Simulation summary

crystal & system & theory & remark & energy change on moving the solute from its most stable site in bulk Mo to this site (negative if bound) [eV] \\
\hline
bcc Mo with interstitial C at its asymmetric 48.9° Σ51 grain boundary (1 -4 0)/(-10 -2 7) & number 50 of 123 candidate sites, most stable first, ranked by a machine-learned force field, solute areal density 0.81 nm⁻² & RPBE & not checked against measurements & -1.10 \\